First-principles data

Calculations on a neutral Si vacancy defect (site 1 of 5) in monoclinic Ti8Si7Ge (P2/m, #10) (32-atom supercell, elemental reference states) with PET-OMat-S (machine-learned potential) yield a defect formation enthalpy ΔHf of 1.96 eV.
Calculations on a neutral Te-on-Bi antisite (site 3 of 4) in monoclinic Bi4Se3Te3 (Cm, #8) (30-atom supercell, elemental reference states) with r2SCAN+D3(BJ) yield a defect formation enthalpy ΔHf of 1.53 eV.
Calculations on a neutral C vacancy in HfC (I4/mmm) (under -0.8% of biaxial strain in the (001) plane, 32-atom cell, C-rich) with PBE yield a defect formation enthalpy ΔHf of 1.33 eV.
Calculations on a neutral Ge vacancy defect (next to 2 Ge and 2 Si) in monoclinic Ge5Si (Cm, #8) (in the silicon-rich limit, using a cell of 30 atoms) with PET-OMat-S (machine-learned potential) yield a defect formation enthalpy ΔHf of 2.95 eV.
With PBE, we obtain for a neutral native S interstitial in antifluorite Na2S (Fm-3m, #225) (in the sodium-rich limit, using a cell of 48 atoms) a defect formation enthalpy ΔHf of 4.10 eV.
Calculations on a neutral S vacancy defect (site 4 of 4) in trigonal WMoS2Se2 (P3m1, #156) (36-atom supercell, elemental reference states) with PBE+D3(BJ) yield a defect formation enthalpy ΔHf of 3.64 eV.
With MACE-MPA-0 (machine-learned potential), we obtain for neutral interstitial O in monoclinic Sc5InAlN7 (Cm, #8) (28-atom supercell, elemental reference states) a defect formation enthalpy ΔHf of 0.43 eV.
With SCAN, we obtain for a neutral Te vacancy in Cd4Se3Te (P3m1) (32-atom cell, from the pure elements) (remark: doubtful: it includes the strain energy of another functional's geometry) a defect formation enthalpy ΔHf of 2.72 eV.
With PBEsol, we obtain for neutral interstitial H in WC-type NbN (biaxially strained by -0.8% in the (0001) plane, supercell of 36 atoms, nitrogen-rich) (remark: doubtful: it includes the strain energy of another functional's geometry) a defect formation enthalpy ΔHf of 0.78 eV.
With rVV10, we obtain for a neutral S vacancy in Mo2SSe3 (P3m1) (24-atom cell, from the pure elements) (remark: doubtful: it includes the strain energy of another functional's geometry) a defect formation enthalpy ΔHf of 3.07 eV.
With PET-MAD-S 1.6 (machine-learned potential), we obtain for a neutral Mo vacancy (12-fold site) in Mo5As4 (I4/m) (27-atom cell, Mo-rich) a defect formation enthalpy ΔHf of 1.71 eV.
Calculations on a neutral S-on-Se antisite (site 7 of 7) in trigonal W3MoSSe7 (P3m1, #156) (36-atom supercell, elemental reference states) with rev-vdW-DF2 yield a defect formation enthalpy ΔHf of -0.62 eV.
Calculations on a neutral Se vacancy defect (next to 4 Zn) in trigonal CdZnSSe (P3m1, #156) (36-atom supercell, elemental reference states) with PBE yield a defect formation enthalpy ΔHf of 3.32 eV.
With TPSS, we obtain for a neutral Li interstitial in K2S (Fm-3m) (24-atom cell, K-rich) (remark: doubtful: it includes the strain energy of another functional's geometry) a defect formation enthalpy ΔHf of 1.50 eV.
Calculations on a neutral Nb vacancy defect (site 3 of 3) in monoclinic TaNb3S8 (P2/m, #10) (24-atom supercell, elemental reference states) with PBE+D3(BJ) yield a defect formation enthalpy ΔHf of 4.97 eV.
Calculations on a neutral Hf vacancy defect (next to 3 C and 3 N) in monoclinic Hf3Ti3C2N4 (Cm, #8) (36-atom supercell, elemental reference states) with PBEsol yield a defect formation enthalpy ΔHf of 5.20 eV.
Calculations on a neutral W vacancy in TaWS2Se2 (P-6m2) (24-atom cell, from the pure elements) with PBE+D3(BJ) yield a defect formation enthalpy ΔHf of 6.04 eV.
Calculations on a neutral N vacancy defect (next to 1 Mo and 3 W) in trigonal WMoN2 (P3m1, #156) (36-atom supercell, elemental reference states) with PBEsol yield a defect formation enthalpy ΔHf of 1.49 eV.
Calculations on a neutral Te vacancy (next to 3 Sc) in Sc2Ge2Te5 (P-3m1) (36-atom cell, from the pure elements) with rev-vdW-DF2 yield a defect formation enthalpy ΔHf of 3.39 eV.
With PET-OMAD-S (machine-learned potential), we obtain for a neutral Si vacancy defect (site 2 of 8) in rhombohedral GeSi4 (R3m, #160) (in the germanium-rich limit, using a cell of 40 atoms) a defect formation enthalpy ΔHf of 3.01 eV.
With SevenNet-l3i5+D3(BJ) (machine-learned potential), we obtain for a neutral O vacancy defect (site 5 of 6) in alpha-Bi2SeO5 (32-atom supercell, elemental reference states) a defect formation enthalpy ΔHf of 2.31 eV.
Calculations on a neutral Hf interstitial in HfZrO4 (P-4m2) (24-atom cell, from the pure elements) with PBE (remark: doubtful) yield a defect formation enthalpy ΔHf of 4.11 eV.
Calculations on a neutral Fe vacancy defect (12-fold site) in cubic Mo3Fe3N (Fd-3m, #227) (28-atom supercell, elemental reference states) with PBE (remark: not the ground state; doubtful) yield a defect formation enthalpy ΔHf of 1.66 eV.
Calculations on a neutral Sb-on-Bi antisite in cubic Y4Bi3Sb (Pm-3m, #221) (32-atom supercell, elemental reference states) with rev-vdW-DF2 (remark: doubtful: it includes the strain energy of another functional's geometry) yield a defect formation enthalpy ΔHf of -0.50 eV.
With PBE, we obtain for a neutral Nb vacancy defect in hexagonal NbSe2 (P63/mmc, #194) (in the niobium-rich limit, using a cell of 24 atoms) (remark: doubtful: it includes the strain energy of another functional's geometry) a defect formation enthalpy ΔHf of 3.98 eV.
Calculations on a neutral native Ge interstitial in orthorhombic Th2SiGe (Pmc21, #26) (32-atom supercell, elemental reference states) with PET-OMat-S (machine-learned potential) yield a defect formation enthalpy ΔHf of 2.06 eV.
Calculations on a neutral Ni-on-Fe antisite in Fe4CoNi3 (Cmmm) (32-atom cell, from the pure elements) with MACE-MPA-0 (machine-learned potential) yield a defect formation enthalpy ΔHf of -0.15 eV.
Calculations on a neutral P vacancy (next to 2 Mo and 4 Ta) in TaWMoP3 (Amm2) (30-atom cell, from the pure elements) with PET-OMat-S (machine-learned potential) yield a defect formation enthalpy ΔHf of 3.51 eV.
With PET-OMat-S (machine-learned potential), we obtain for a neutral Sn vacancy defect in hexagonal Sn3Ge3N8 (P-6, #174) (28-atom supercell, elemental reference states) a defect formation enthalpy ΔHf of 7.70 eV.
With LDA, we obtain for neutral interstitial N in cubic Laves phase SrPd2 (Fd-3m, #227) (in the palladium-rich limit, using a cell of 24 atoms) (remark: doubtful: it includes the strain energy of another functional's geometry) a defect formation enthalpy ΔHf of 0.28 eV.
With PBEsol, we obtain for a neutral vanadium vacancy defect in half-Heusler VCoSb (24-atom supercell, elemental reference states) a defect formation enthalpy ΔHf of -0.56 eV.
Calculations on a neutral Sb vacancy in TiSb2 (I4/mcm) (24-atom cell, Ti-rich) with LDA (remark: doubtful: it includes the strain energy of another functional's geometry) yield a defect formation enthalpy ΔHf of 2.01 eV.